First-principles data

BeP2O5F2 in I213; HSE; theoretical direct band gap 8.50 eV
SrMn<sub>2</sub>O<sub>4</sub> in I4<sub>1</sub>/a, no. 88; r²SCAN+U+rVV10; theoretical direct band gap 2.68 eV
NaCaP in F-43m, no. 216; HSE; theoretical direct band gap 2.77 eV
Tl<sub>2</sub>Hg<sub>3</sub>S<sub>4</sub> in C2, no. 5; HSE; theoretical direct band gap 2.38 eV